Computed values

| Compound | Symmetry | Method | Result |
|---|---|---|---|
| potassium metasilicate | Cmce, no. 64 | r2SCAN shifted to the HSE06 gap | energy at which direct absorption first reaches 1 per micrometre 6.49 eV; theoretical absorption edge offset above E_g 0.42 eV; energy at which direct absorption first reaches 10 per micrometre 7.82 eV; direct contribution to the absorption coefficient at 589 nm 0.00 per μm; η_max of an ideal 0.5 μm thick solar cell (direct transitions only) 0.0 % |
| Rb3SrCe2S6 | C2/m | r2SCAN+rVV10 | electron occupation of the 4p subshell per rubidium atom 6.0; Rb 4p-band center vs. E_F (occupied states) -11.08 eV; electron occupation of the 5d subshell per cerium atom 2.0; electron occupation of the 4f subshell per cerium atom 1.1; Ce 4f-band center vs. E_F (occupied states) -0.85 eV; electron occupation of the 3p subshell per sulfur atom 4.9 |
| Ir2La5Sn | I4/mcm, no. 140 | r2SCAN | nearest-neighbour bond length d(La–Ir) 2.95 Å; nearest-neighbour bond length d(La–Sn) 3.48 Å |
| baylissite (K2Mg(CO3)2·4H2O) | - | r2SCAN+rVV10 | C46 -0.2 GPa |